{"compound": "ordered Ta0.5Nb0.5WMo", "space_group": "Aem2, no. 39", "system": "2/2 superlattice", "method": "DFT (LDA)", "DOS near EF (about ±0.4 eV) [states/eV per atom]": 0.518}
{"compound": "PdPtTe2Se2", "space_group": "P3m1", "system": "2 + 2 superlattice", "method": "DFT-PBEsol", "DOS near EF (about ±0.4 eV) [states/eV per atom]": 0.378}
{"compound": "Ni2PtPdCo", "space_group": "Pm, no. 6", "system": "1/1 superlattice", "method": "DFT-PBE", "DOS near EF (about ±0.4 eV) [states/eV per atom]": 1.263, "spin polarisation in the vicinity of the Fermi level [%]": -61.07, "largest local spin magnetic moment μ_spin [Bohr magnetons]": 1.924}
{"compound": "ordered ScVAl0.5Ga0.5As", "space_group": "P21, no. 4", "system": "2/2 superlattice", "method": "DFT-PBEsol", "DOS near EF (about ±0.4 eV) [states/eV per atom]": 0.652}